First-principles data

rhombohedral yttrium orthoaluminate (YAlO3) (space group R-3c, no. 167), (11-20) face, 10.6-Å-thick slab
functional: DFT (PBE)
electron affinity: 2.46 eV

orthorhombic Au3In (space group Pmmn, no. 59), (100) face, 4.7-Å-thick slab
functional: DFT (PBE)
work function φ: 4.54 eV

NbWS3Te (space group P3m1), neutral W-on-Nb antisite, 24-atom cell, from the pure elements
functional: rev-vdW-DF2
remark: doubtful: it includes the strain energy of another functional's geometry
formation energy E_f: 0.92 eV

hexagonal Ag3Cd (space group P63/mmc, no. 194), (0001) face, 7.2-Å-thick slab
functional: r2SCAN meta-GGA
work function φ: 4.45 eV

InAuCuSb (space group P3m1)
functional: PET-OMat-S (machine-learned potential)
GH: 22.34 GPa
E_Hill: 61.25 GPa
C11: 100.4 GPa
C12: 71.74 GPa
C13: 62.75 GPa
C33: 117.6 GPa

tetragonal BaSrZr2O6 (space group I-42m, no. 121), Ta incorporated on the Zr sublattice (TaZr), sublattice concentration 1/8
functional: r2SCAN meta-GGA
unit-cell edge length a: 5.840 Å
c: 8.377 Å
average nearest-neighbor distance at the 6-coordinate dopant site: 2.017 Å
change in average atomic volume: -0.708 %

monoclinic Sn2SiGe3 (space group Cm, no. 8)
functional: DFT (PBE)
GH: 35.05 GPa
E_Hill: 86.25 GPa
Poisson's ratio νH in the Hill approximation: 0.230
Vickers hardness (empirical model): 5.293 GPa
longitudinal sound velocity vl (polycrystalline): 4.498 km s⁻¹
vt (polycrystal): 2.663 km s⁻¹

monoclinic BGSe (BaGa4Se7) (space group Pc, no. 7), I incorporated on the Se sublattice (ISe) (site 7 of 7), sublattice concentration 1/14
functional: SevenNet-l3i5+D3(BJ) (machine-learned potential)
substitutional energy: 0.34 eV

Cu3Au-type MnNi3, (111) face, 8.1-Å-thick slab
functional: DFT (PBE)
remark: doubtful: it includes the strain energy of another functional's geometry
specific surface energy: 2.02 J/m^2

rhombohedral Al4Hf3C6 (space group R-3m, no. 166), neutral interstitial O atom (O_i), 52-atom cell, chemical potentials of the pure elements
functional: r2SCAN meta-GGA
remark: doubtful: it includes the strain energy of another functional's geometry
formation energy E_f: -0.47 eV

SnGeO4 (space group Pmn21), (100) surface, 9.3 Å film
functional: r2SCAN meta-GGA
electron affinity: 6.25 eV

tetragonal AuPt (space group P4/mmm, no. 123), (110) face, 5.9-Å-thick slab
functional: DFT (PBE)
D(E) averaged from about 0.2 eV below to about 0.2 eV above EF: 0.881 states/eV per atom